DFT-PBEsol predicts that Au2PdIn in #139 has a calculated band-gap energy of 0.0 eV.
DFT-PBEsol gives NbNi2Ga in #123 an intrinsic resistivity at 300 K of 13 uOhm cm.
DFT-PBEsol predicts that BaSrAg2As2 in P-3m1 (on the lattice of BaSrAg2P2) has a D(E) averaged from about 0.2 eV below to about 0.2 eV above E_F of 0.114 states/eV per atom.
DFT-PBEsol gives Mo2Ru in #139 a wavenumber of the lowest-lying optical phonon at the Brillouin zone centre (negative if imaginary) of 116.9 1/cm.
PET-MAD-S 1.6 (machine-learned potential) gives Pd3Ge in Pm-3m (remark: without LO-TO splitting) a highest phonon wavenumber at q = 0 (without LO–TO splitting) of 224 1/cm.
AFQMC predicts that cubic CaSiO3 perovskite in #221 has a K_0 of 242 GPa. Experiment gives CaSiO3 (Pm-3m) a bulk modulus of 246 GPa (perovskite, third-order Birch-Murnaghan fit, X-ray diffraction compression).
PET-OMat-S+D3(BJ) (machine-learned potential) gives InAl7As5P3 in #160 a formation energy from the elements of -0.4 eV per atom.
SevenNet-0 (machine-learned potential) predicts that Ag2CdSiSSe3 in #8 has a G_Hill of 9.57 GPa, a Young's modulus (Voigt–Reuss–Hill average) of 26.81 GPa, a ν (Hill average) of 0.401, a speed of sound (longitudinal, polycrystalline) of 3.391 km/s, a polycrystalline transverse sound velocity of 1.377 km/s and a Debye characteristic temperature from elastic data of 157.3 K.